{"formula": "methylated a-SiO2 (SiOCH model) with 2.8 Si-CH3 and 1.4 OH per nm²", "case": "reaction aniline → NHPh* + H* (by N-H scission, opening one of the surface's Si-O bonds), 1.45 nm² cell, gas at 10 Pa", "xc": "transition-state theory on r²SCAN+rVV10", "remark": "this method missed its lab check on sticking probabilities; one patch of a glass that a learned potential made; the product can fall back, so it assumes a further step that takes 1 s; the slab may have a lower form", "log10 of net reaction events per site per second at 150 °C, disregarding competing reactions": -8.3, "log10 of net reaction events per site per second at 250 °C, disregarding competing reactions": -9.1, "log10 of net reaction events per site per second at 350 °C, disregarding competing reactions": -9.8, "log10 of net reaction events per site per second at 450 °C, disregarding competing reactions": -10.3}